We ran PBEsol on neutral interstitial B in rhombohedral NbMo7 [R-3m] (32-atom simulation cell, Nb-rich chemical potentials) and found that its ΔEf is 1.7 eV. We ran PBEsol on the neutral Nb vacancy (site 2 of 3) in rhombohedral TaNb5C3 [R3] (relative to the pure elements, supercell of 36 atoms) and found that its ΔEf is 5.2 eV. When a neutral Pd vacancy in PdS [P-3m1] (under +2% of biaxial strain in the (0001) plane, 36-atom cell, Pd-rich) is calculated with MACE-MPA-0 (machine-learned potential), the ΔEf is -0.1 eV. When neutral antisite Ag on the Pd sublattice (next to 2 Ag and 10 Pd) in orthorhombic Pd3Ag [Cmmm] (32-atom simulation cell, Ag-rich chemical potentials) is calculated with PET-MAD-S 1.6 (machine-learned potential), the ΔEf is -0.1 eV. We ran mBEEF on neutral antisite Sr on the Nb sublattice in double perovskite Sr2CoNbO6 [Fm-3m] (relative to the pure elements, supercell of 40 atoms) (remark: doubtful: it includes the strain energy of another functional's geometry) and found that its ΔEf is 9.3 eV. When a neutral H vacancy (3-fold site) in CsPH [P1] (36-atom cell, from the pure elements) is calculated with PBEsol+D3(BJ) (remark: doubtful: it includes the strain energy of another functional's geometry), the ΔEf is 0.8 eV. We ran r²SCAN on neutral interstitial H in tetragonal CaNi4Sb2 [P42/mnm] (relative to the pure elements, supercell of 28 atoms) and found that its ΔEf is -0.2 eV. When neutral interstitial O in orthorhombic MnSn4 [Fmmm] (30-atom simulation cell, Mn-rich chemical potentials) is calculated with optPBE-vdW (remark: doubtful: it includes the strain energy of another functional's geometry), the ΔEf is -1.2 eV. When the neutral F vacancy in a sheet of ZrF4 (40-atom simulation cell, Zr-rich chemical potentials) is calculated with PET-OMat-S (machine-learned potential), the ΔEf is 0.1 eV. We ran PET-OMat-S+D3(BJ) (machine-learned potential) on neutral antisite S on the Se sublattice (site 7 of 7) in trigonal ordered InSe0.875S0.125 [P3m1] (relative to the pure elements, supercell of 48 atoms) and found that its ΔEf is -0.2 eV. When neutral interstitial O in cubic Fr2NaFeCl6 [Fm-3m] (relative to the pure elements, supercell of 30 atoms) is calculated with PBEsol, the ΔEf is 2.9 eV. We ran PET-OMat-S (machine-learned potential) on the neutral Ni vacancy (12-fold site) in tetragonal Ni5InTe [P4/mmm] (relative to the pure elements, supercell of 28 atoms) and found that its ΔEf is 0.7 eV. We ran r2SCAN-L on the neutral Au vacancy (site 1 of 4) in tetragonal CaAu4Al8Si [P4mm] (relative to the pure elements, supercell of 28 atoms) (remark: doubtful: it includes the strain energy of another functional's geometry) and found that its ΔEf is 2.4 eV. We ran optB88-vdW on a neutral Cd interstitial in trigonal ordered Cd0.75Hg0.25Se0.75Te0.25 [P3m1] (relative to the pure elements, supercell of 32 atoms) (remark: doubtful: it includes the strain energy of another functional's geometry) and found that its ΔEf is 0.6 eV. We ran PET-OMat-S (machine-learned potential) on neutral antisite As on the Bi sublattice in rhombohedral Bi2AsTe [R-3m] (relative to the pure elements, supercell of 32 atoms) and found that its ΔEf is 0.4 eV. When the neutral O vacancy (next to 3 Cu and 1 Mg) in orthorhombic MgCu2O4 [Imma] (relative to the pure elements, supercell of 28 atoms) is calculated with r²SCAN (remark: doubtful), the ΔEf is 0.2 eV. When neutral interstitial N in monoclinic Mg6Pt5Au [P2/m] (relative to the pure elements, supercell of 24 atoms) is calculated with r2SCAN+rVV10 (remark: doubtful: it includes the strain energy of another functional's geometry), the ΔEf is 1.3 eV. When neutral antisite Na on the Li sublattice in trigonal ordered Na0.5Li0.5BeP [P-3m1] (relative to the pure elements, supercell of 54 atoms) is calculated with r²SCAN, the ΔEf is 0.4 eV. We ran HSE06 on a neutral Sb vacancy in Ca3SbBr3 [Pm-3m] (28-atom cell, from the pure elements) (remark: doubtful: it includes the strain energy of another functional's geometry) and found that its ΔEf is 4.3 eV. When a neutral Te vacancy (next to 3 Cd and 3 Sn) in Cd4SnS3Te2 [Cm] (30-atom cell, from the pure elements) is calculated with LDA (remark: doubtful: it includes the strain energy of another functional's geometry), the ΔEf is 1.6 eV. We ran optPBE-vdW on a neutral C interstitial in Ba8SrPt4 [P-1] (26-atom cell, from the pure elements) (remark: doubtful: it includes the strain energy of another functional's geometry) and found that its ΔEf is 1.7 eV. We ran rVV10 on the neutral H vacancy (site 1 of 3) in monoclinic LiH3NI [P21] (relative to the pure elements, supercell of 24 atoms) and found that its ΔEf is 2.5 eV. We ran PET-OMat-S (machine-learned potential) on neutral antisite Zr on the Al sublattice (14-fold site) in monoclinic ZrFe4Al8 [C2/m] (relative to the pure elements, supercell of 26 atoms) and found that its ΔEf is 0.3 eV. When neutral antisite As on the Sb sublattice in orthorhombic ordered In0.75Ga0.25As0.75Sb0.25 [Pmm2] (relative to the pure elements, supercell of 32 atoms) is calculated with r²SCAN, the ΔEf is -0.5 eV. When neutral antisite Mo on the W sublattice (site 1 of 2) in hexagonal NbW4MoC6 [P-6m2] (relative to the pure elements, supercell of 48 atoms) is calculated with HSE06 (remark: doubtful: it includes the strain energy of another functional's geometry), the ΔEf is 0.1 eV. When the neutral Si vacancy in tetragonal BeNi2Si [P4/mmm] (relative to the pure elements, supercell of 32 atoms) is calculated with PBEsol, the ΔEf is 1.2 eV. We ran LDA on a neutral Se vacancy (site 3 of 5) in Hf4ZrSe5Te5 [P3m1] (45-atom cell, from the pure elements) (remark: doubtful: it includes the strain energy of another functional's geometry) and found that its ΔEf is 3.3 eV. When the neutral Si vacancy (site 8 of 8) in monoclinic ordered Hf0.25Zr0.25Ti0.5Si2 [Pm] (relative to the pure elements, supercell of 24 atoms) is calculated with r²SCAN, the ΔEf is 1.5 eV. We ran rev-vdW-DF2 on the neutral In vacancy (site 4 of 6) in monoclinic In6AlAs2Sb5 [Cm] (relative to the pure elements, supercell of 42 atoms) (remark: doubtful: it includes the strain energy of another functional's geometry) and found that its ΔEf is 1.8 eV. We ran SevenNet-0 (machine-learned potential) on a neutral Ti-on-Ru antisite in Ti3Ru2Cu [P4/mmm] (24-atom cell, from the pure elements) and found that its ΔEf is 1.7 eV. We ran PET-OMat-S+D3(BJ) (machine-learned potential) on a neutral In vacancy (site 2 of 5) in In5NP4 [Cm] (30-atom cell, from the pure elements) and found that its ΔEf is 3.8 eV. We ran r2SCAN+SOC on the neutral Ir vacancy (site 1 of 3) in orthorhombic La2Ir5B4 [Fmmm] (relative to the pure elements, supercell of 33 atoms) (remark: doubtful: it includes the strain energy of another functional's geometry) and found that its ΔEf is 3.7 eV.